* monoclinic ZnSbAs2 (space group Cm), on the lattice of SnSbAs2: PBEsol+SOC (remark: doubtful: a control may not isolate what it is meant to, or may not be quite as described) density of states within about 0.2 eV of the Fermi energy 0.439 states/eV per atom, mean carrier speed at the Fermi energy 5.652 10⁵ m/s
* Pt3Cd (space group Pm-3m): DFT (r2SCAN) (remark: without LO-TO splitting) top zone-centre optical mode 187 cm^-1
* hexagonal Nb3VAu3 (space group P-6m2): DFT (PBEsol) (remark: not the ground state) density of states within about 0.4 eV of the Fermi energy 1.038 states/eV per atom, spin polarization ratio near the Fermi energy 6.41 %, max. atomic spin moment ms 1.333 Bohr magnetons
* orthorhombic In2Ga3P2As3 (space group Imm2), +2% biaxial strain in the (001) plane, other dimensions held: hybrid DFT (HSE06) computed energy band gap 0.85 eV